Calculations on the gas-phase abstraction Ir(EtCp)(chd) + CH3 → Ir(cyclo[C(CHCH3)CHCHCHCH])(chd) + CH4 (chd: 1,3-cyclohexadiene) with transition-state theory with Eckart tunneling on ωB97M-V//ωB97X-D3(BJ) (remark: not checked against measurements) yield a log10 of the high-pressure-limit rate constant (cm³ molecule⁻¹ s⁻¹) at 100 °C of -18.2, a log10 of the high-pressure-limit rate constant (cm³ molecule⁻¹ s⁻¹) at 200 °C of -17.3, a log10 of the high-pressure-limit rate constant (cm³ molecule⁻¹ s⁻¹) at 300 °C of -16.6 and a log10 of the high-pressure-limit rate constant (cm³ molecule⁻¹ s⁻¹) at 400 °C of -16.1.

Calculations on GeCl4 + Si2H6 → GeHCl3 + SiH3SiH2Cl (gas-phase ligand exchange) with transition-state theory with Eckart tunneling on PW6B95-D3(BJ)//ωB97X-D3(BJ) (remark: not checked against measurements) yield a log10 of the high-pressure-limit rate constant (cm³ molecule⁻¹ s⁻¹) at 100 °C of -36.1, a log10 of the high-pressure-limit rate constant (cm³ molecule⁻¹ s⁻¹) at 200 °C of -31.3, a log10 of the high-pressure-limit rate constant (cm³ molecule⁻¹ s⁻¹) at 300 °C of -28.2 and a log10 of the high-pressure-limit rate constant (cm³ molecule⁻¹ s⁻¹) at 400 °C of -26.0.